According to r2SCAN+rVV10, orthorhombic AgCs2I [Cmcm, #63] has an interband ε_2 at 0.5 eV of 0.26, an interband ε_2 at 0.75 eV of 6.1, an interband ε_2 at 1 eV of 5.4, an interband ε_2 at 1.25 eV of 4.4, an interband ε_2 at 1.5 eV of 5.7 and an interband ε_2 at 2 eV of 2.8.

According to HSE06, tetragonal NpAcLi2F8 [I-4, #82] has a calculated direct band gap of 4.08 eV.

According to r2SCAN+rVV10, monoclinic TcI3Br [P2_1/m, #11] has a main component V_zz of the EFG tensor at Tc of -11.5 ×10²¹ V/m², an EFG asymmetry parameter η at the Tc site of 0.09, a magnitude of the Tc quadrupole coupling constant of 35.9 MHz, a highest NQR transition frequency for Tc of 5.98 MHz, a main component V_zz of the EFG tensor at Br of 30.7 ×10²¹ V/m² and an EFG asymmetry parameter η at the Br site of 0.01.

According to r2SCAN+rVV10, CdPaBr6 [C2/m] has an E_form of -1.41 eV atom⁻¹.